formula & system & theory & remark & energy relative to the polar Pca21 phase [meV per formula unit] \\
\hline
P42/nmc Hf$_{0.25}$Zr$_{0.75}$O$_{2}$ containing 3.12% uncompensated V_O per O site & fully relaxed Zr$_{24}$Hf$_{8}$O$_{62}$ supercell, one special quasi-random structure & LDA & the same calculation in r2SCAN+rVV10 missed its lab check & 17.4 \\
monoclinic (P21/c) Hf0.5Zr0.5O2 with Ca on 6.25% of the cation sites and Nb on 12.5% of the cation sites & stress-free, one quasi-random Hf13Zr13Nb4Ca2O64 cell & r²SCAN & not checked against measurements & -68.5 \\
Sc-Nb co-doped m-HfO$_{2}$ (P21/c), 3.12 cat% Sc and 3.12 cat% Nb & fully relaxed Hf$_{30}$ScNbO$_{64}$ supercell, one special quasi-random structure & r²SCAN & not checked against measurements & -62.0 \\
Ga-Nb co-doped m-HfO$_{2}$ (P21/c), 12.5 cat% Ga and 12.5 cat% Nb & fully relaxed Hf$_{24}$Ga$_{4}$Nb$_{4}$O$_{64}$ supercell, one special quasi-random structure & LDA & not checked against measurements & -51.8 \\
dual cation-doped m-HfO$_{2}$ (P21/c) with Y on 6.25% and Ce on 3.12% of cation sites and charge-compensating vacancies on 1.56% of O sites & fully relaxed Hf$_{29}$Y$_{2}$CeO$_{63}$ supercell, one special quasi-random structure & HSE06 on r²SCAN+rVV10 geometries & not checked against measurements & -48.3 \\
tetragonal (P42/nmc) ZrO$_{2}$ doped with 3.12 at.% Ge (cation basis) & fully relaxed Zr$_{31}$GeO$_{64}$ supercell, one special quasi-random structure & r²SCAN & the same calculation in r2SCAN+rVV10 missed its lab check & 2.3 \\
tetragonal (P42/nmc) ZrO$_{2}$:Gd,F with Gd at a cation-site fraction of 3.12% and F at an anion-site fraction of 1.56% & fully relaxed Zr$_{31}$GdO$_{63}$F supercell, one special quasi-random structure & r²SCAN & the same calculation in r2SCAN+rVV10 missed its lab check & 31.2 \\
t-Hf$_{0.5}$Zr$_{0.5}$O$_{2}$ (space group P42/nmc) co-doped with 6.25% Gd and 3.12% Ce on cation sites plus 1.56% compensating V_O per O site & fully relaxed Zr$_{15}$Hf$_{14}$Gd$_{2}$CeO$_{63}$ supercell, one special quasi-random structure & PBEsol & the same calculation in r2SCAN+rVV10 missed its lab check & 10.6 \\
Sc/Nb co-doped tetragonal ZrO$_{2}$ (P42/nmc) with 12.5% Sc and 12.5% Nb on the cation sites & fully relaxed Zr$_{24}$Sc$_{4}$Nb$_{4}$O$_{64}$ supercell, one special quasi-random structure & LDA & the same calculation in r2SCAN+rVV10 missed its lab check & 11.5 \\
monoclinic (P21/c) HfO$_{2}$ with Y on 3.12% of cation sites and F on 1.56% of anion sites & fully relaxed Hf$_{31}$YO$_{63}$F supercell, one special quasi-random structure & PBEsol & not checked against measurements & -57.4 \\
Ga/Ta co-doped tetragonal ZrO$_{2}$ (P42/nmc) with 12.5% Ga and 12.5% Ta on the cation sites & fully relaxed Zr$_{24}$Ga$_{4}$Ta$_{4}$O$_{64}$ supercell, one special quasi-random structure & HSE06 on r²SCAN+rVV10 geometries & the same calculation in r2SCAN+rVV10 missed its lab check & -15.5 \\
dual cation-doped m-Hf$_{0.5}$Zr$_{0.5}$O$_{2}$ (P21/c) with Gd on 6.25% and Si on 3.12% of cation sites and charge-compensating vacancies on 1.56% of O sites & fully relaxed Zr$_{15}$Hf$_{14}$Gd$_{2}$SiO$_{63}$ supercell, one special quasi-random structure & HSE06 on r²SCAN+rVV10 geometries & not checked against measurements & -54.5 \\